First-principles data

formula; space group; system; method; remark; result
HfTiC₂; No. 166; -; r2SCAN; -; net magnetization 0.00 μB/atom
Ruddlesden-Popper Sr₃Fe₂O₆; -; -; PBEsol+DMFT at 600 K, paramagnetic; -; "max. local √⟨m_z²⟩ (DMFT) 4.68 μB; largest long-time local moment (z component, paramagnetic DMFT) 4.60 μB; DMFT band gap in the paramagnetic phase 2.3 eV"
H-lanthanum orthoborate; No. 11; -; HSE06; -; net magnetization 0.00 μB/atom
LaAg₃Ni₄O₁₂; No. 204; -; r2SCAN; -; V/N 10.2 Å³/atom
(201̄) Sc₂Re₂B₂C surface; No. 12; -; r2SCAN; -; work function φ 3.64 eV
NaCaP; No. 189; -; r2SCAN; -; bulk elastic modulus 46 GPa
antiperovskite tetramanganese nitride; No. 221; -; r2SCAN; -; "shear modulus μ 91 GPa; E 224 GPa"
LuCrO₄; No. 141; u: 10.0, double counting: following, kelvin: 600; r2SCAN+DMFT at 600 K with U = 10 eV, paramagnetic; -; "DMFT-calculated electronic gap of the paramagnet 0.0 eV; max. local √⟨m_z²⟩ (DMFT) 1.79 μB"
CuScSeS; P3m1; -; the RPA on the bulk modulus (on r2SCAN's orbitals); -; RPA bulk modulus 81.5 GPa
MgNi₄O₈; No. 166; -; HSE06; -; "computed minimum direct energy gap 1.98 eV; ρ 4.77 g/cc; E_compound − E_competing phases 165 meV per atom"
chalcopyrite BeGeP₂; -; -; HSE06; -; computed minimum direct energy gap 1.90 eV
(401̄) tantalum trisulphide surface; No. 12; -; r2SCAN+rVV10; perhaps lowered by a distortion; γ_surf 0.29 J m-2
Hf₂NbTe₂; No. 139; -; vdW-DF3-opt2; -; enthalpy of formation -0.58 eV/atom
NaAsS₂; No. 14; -; r2SCAN+rVV10; -; enthalpy of formation -0.72 eV/atom
Cs2Rb5O2Br3; I4/mmm; -; r2SCAN; -; net magnetization 0.00 μB/atom
MgNi₂P₄; No. 70; -; r2SCAN; -; "ρ 4.05 g/cc; E_compound − E_competing phases 188 meV per atom; cohesion energy 3.86 eV/atom; electronic density of states at the Fermi level N(E_F) 0.48 per eV per atom"